crystal; space group; system; theory; result
Cd4BeSe5; I-4; Al on Be's site; r²SCAN+rVV10 with HSE06 band edges; "(+/0) thermodynamic transition level above the valence band edge 1.95 eV; (+/0) thermodynamic transition level below the conduction band edge 0.02 eV"
GeSi3O8; P3221; point defect Sb_Ge; HSE06; "(+/0) thermodynamic transition level above the valence band edge 3.72 eV; (+/0) thermodynamic transition level below the conduction band edge 3.25 eV; (0/-) thermodynamic transition level above the valence band edge 4.42 eV; (0/-) thermodynamic transition level below the conduction band edge 2.55 eV"